Ba4PtAu (P4/mmm) by r2SCAN → L* (CIELAB colour) 72, redness (a*) 12, CIE b* 47, chroma (C*ab) 48
TaNbCr4 (F-43m) by r2SCAN → L* (CIELAB colour) 85, redness (a*) -2, CIE b* 1, chroma (C*ab) 2
Ti2GeH (I4/mcm) by r2SCAN → reflectance at a wavelength of 450 nm 50 %, reflectance at a wavelength of 550 nm 52 %, reflectance at a wavelength of 633 nm 50 %, reflectance at a wavelength of 650 nm 51 %
RbInI3 (P-1) by r²SCAN+rVV10 shifted to the HSE06 gap → absorption threshold for vertical transitions at α = 1 μm⁻¹ 2.95 eV, computed E_onset − Eg 0.02 eV, absorption threshold for vertical transitions at α = 10 μm⁻¹ 3.30 eV, direct absorption coefficient at 589 nm 0.00 per μm, η_max of an ideal 0.5 μm thick solar cell (direct transitions only) 5.1 %
MgRh2Pt (Imma) by r2SCAN → n(Rh 4d) per atom summed over filled states 8.4, centre of gravity of the occupied Rh 4d states with respect to the Fermi energy -2.54 eV, n(Pt 5d) per atom summed over filled states 9.0, centre of gravity of the occupied Pt 5d states with respect to the Fermi energy -3.64 eV
InGa4Sb5 (R3m) by r²SCAN+rVV10 → hole effective mass in the ab plane 0.26 m_0, c-axis hole mass mh,c 1.6 m_0
MnSc2UO8 (Cmmm) by r²SCAN+U shifted to the HSE06 gap → index of refraction for a-polarized light (589 nm) 2.42, refractive index at 589 nm for light polarized along b 2.19, refractive index nc at 589 nm 2.51
YMg6Cu6 (Immm) by r2SCAN → ρλ figure of merit along the worst transport axis 17.2 ×10⁻¹⁶ Ω m²